Computed values

AlGaCu2O4 (#10) / MACE-MPA-0 (machine-learned potential) / frequency of the lowest Γ-point optical mode (negative values denote imaginary frequencies): 96.12 cm-1
Ba2YNbO6 (Fm-3m) / MACE-MPA-0 (machine-learned potential) / frequency of the lowest Γ-point optical mode (negative values denote imaginary frequencies): -93.36 cm-1
MnZrSr2O6 (#123) / CHGNet 0.3.0 (machine-learned potential) / frequency of the lowest Γ-point optical mode (negative values denote imaginary frequencies): 21.72 cm-1
Ga2Pb (Fd-3m) / PET-OMat-S (machine-learned potential) / frequency of the lowest Γ-point optical mode (negative values denote imaginary frequencies): 29.20 cm-1
NiPt2Co (#47) / EAM (force field) / frequency of the lowest Γ-point optical mode (negative values denote imaginary frequencies): 72.88 cm-1
α-trisilicon tetranitride, -1.2% biaxial strain in the (0001) plane / GGA-PBEsol / frequency of the lowest Γ-point optical mode (negative values denote imaginary frequencies): 189.0 cm-1 / average electronic part of the relative permittivity: 4.315 [expt.: unstrained Si3N4 (phase not stated): electronic permittivity 4]
PtCrCs4F12 (#166) / PET-OMat-S (machine-learned potential) / frequency of the lowest Γ-point optical mode (negative values denote imaginary frequencies): 26.39 cm-1
NbTaP2 (#25) / PET-OMAD-S (machine-learned potential) / frequency of the lowest Γ-point optical mode (negative values denote imaginary frequencies): 123.5 cm-1
Cu2Au (#164), -1% uniaxial strain along [0001] / DFT-LDA / frequency of the lowest Γ-point optical mode (negative values denote imaginary frequencies): 80.73 cm-1
CrWO6 (#4) / PET-OMat-S (machine-learned potential) / frequency of the lowest Γ-point optical mode (negative values denote imaginary frequencies): 50.48 cm-1
B3N2P (#44), +4.5% shear strain between [001] and [100] / MACE-MPA-0 (machine-learned potential) / frequency of the lowest Γ-point optical mode (negative values denote imaginary frequencies): 284.1 cm-1
NiAs-type nickel bismuthide (#194), +2% uniaxial strain along [0001], other dimensions held / r²SCAN / frequency of the lowest Γ-point optical mode (negative values denote imaginary frequencies): 89.25 cm-1
PTaO4 (#63), on the lattice of PVO4 / GGA-PBE / frequency of the lowest Γ-point optical mode (negative values denote imaginary frequencies): -229.3 cm-1
cubic perovskite strontium hafnium oxide / GGA-PBEsol (remark: doubtful) / frequency of the lowest Γ-point optical mode (negative values denote imaginary frequencies): -33.82 cm-1
Sn2Ge3Si3 (#156) / MACE-MPA-0 (machine-learned potential) / frequency of the lowest Γ-point optical mode (negative values denote imaginary frequencies): 47.05 cm-1
diantimony trioxide (#227) / CHGNet 0.3.0+D3(BJ) (machine-learned potential) / frequency of the lowest Γ-point optical mode (negative values denote imaginary frequencies): 40.72 cm-1